Compound & Symmetry & System & Method & Average volume per atom [Å³ per atom] \\
\hline
Ca2AgPt3 & #166 & - & MACE-MPA-0 (machine-learned potential) & 19.7 \\
Cu4Ni & #139 & - & PET-OMat-S (machine-learned potential) & 11.5 \\
ZnGa2SnO6 & #146 & uniaxial strain ε = +2% along [11-20] & PET-MAD-S 1.6 (machine-learned potential) & 10.5 \\
Ga2Al4AsBi5 & #156 & -1% equibiaxial strain in (11-20) & r2SCAN & 30.1 \\